Simulation summary

LaRh (space group Pm-3m) | PBEsol, Reuss's bound at 300 K | Reuss bulk modulus at 300 K by PBEsol: 93.6 GPa
ThMn2B6 (space group Immm) | PBEsol, Reuss's bound at 300 K | Reuss bulk modulus at 300 K by PBEsol: 244.3 GPa
tetragonal BaAu$_{4}$Cd$_{2}$ (space group I4/mmm, No. 139) | PBEsol, Reuss's bound at 300 K | Reuss bulk modulus at 300 K by PBEsol: 78.5 GPa
tetragonal Zr$_{2}$RuSi$_{2}$ (space group P4/mbm, No. 127) | PBEsol, Reuss's bound at 300 K | Reuss bulk modulus at 300 K by PBEsol: 175.2 GPa
cubic In$_{4}$Sb$_{3}$Te (space group P$\bar{4}$3m, No. 215) | PBEsol, Reuss's bound at 300 K | Reuss bulk modulus at 300 K by PBEsol: 36.6 GPa
orthorhombic BaTaNbO$_{6}$ (space group Pmc2$_{1}$, No. 26) | PBEsol, Reuss's bound at 300 K | Reuss bulk modulus at 300 K by PBEsol: 112.4 GPa
orthorhombic DyIrSi$_{2}$ (space group Cmcm, No. 63) | PBEsol, Reuss's bound at 300 K | Reuss bulk modulus at 300 K by PBEsol: 137 GPa
orthorhombic MoAlSi (space group Fdd2, No. 43) | PBEsol, Reuss's bound at 300 K | Reuss bulk modulus at 300 K by PBEsol: 180.8 GPa